{"compound": "Sr4MgSe5", "space_group": "R-3m", "method": "DFT (PBEsol)", "θD^el [K]": 269.5}
{"compound": "Cd₅SSe₃Te", "space_group": "R3m", "system": "+2.4% axial strain in the [112̄0] direction", "method": "PET-MAD-S 1.6 (machine-learned potential)", "remark": "without LO-TO splitting", "highest-frequency Γ mode without LO–TO splitting [1/cm]": 270}
{"compound": "HfNi₂Ge", "space_group": "P6₃/mmc", "method": "MACE-MPA-0 (machine-learned potential)", "E_f [eV atom⁻¹]": -0.6}
{"compound": "FeRhCoSi", "space_group": "F4̄3m", "system": "+1% axial strain in the [001] direction", "method": "DFT (LDA)", "total magnetic moment per atom [Bohr magnetons per atom]": 1.1}
{"compound": "InAgSeTe", "space_group": "R3̄m", "method": "DFT (PBEsol)", "lowest Γ-point phonon frequency excluding acoustic modes (imaginary reported as negative) [1/cm]": 22.29}
{"compound": "Sc₃Ag₂Zn₃", "space_group": "P6̄2m", "method": "r2SCAN+SOC", "mean atomic volume [A^3/atom]": 19}
{"compound": "Ba₂PdSe", "space_group": "R3̄m", "method": "LMBJ", "effective mass of electrons [m₀]": 0.37}
{"compound": "LiYSeTe", "space_group": "P3m1", "method": "DFT (r2SCAN)", "hole effective mass mh* harmonically averaged over directions [m₀]": 0.392}
{"compound": "CsZnTlF4", "space_group": "I4mm", "system": "+1% uniaxial strain along [001]", "method": "HSE06+BSE", "binding energy E_bind of the lowest momentum-direct exciton [eV]": 0.963, "energy of the lowest optically active exciton [eV]": 4.823, "refractive index n at 589 nm with electron-hole interaction": 1.824}
{"compound": "Hf2SnSSe5", "space_group": "Cm", "system": "+1% uniaxial strain along [010]", "method": "vdW-DF2", "remark": "without LO-TO splitting", "highest-frequency Γ mode without LO–TO splitting [1/cm]": 286}
{"compound": "Mg₅CdZn₂O₈", "space_group": "P4/mmm", "method": "evGW@r2SCAN", "computed bandgap [eV]": 3.1}
{"compound": "In₄Sn", "space_group": "C2/m", "system": "biaxially strained by -1.5% in the (001) plane", "method": "AM05", "remark": "doubtful", "strain energy [meV atom⁻¹]": 3.995}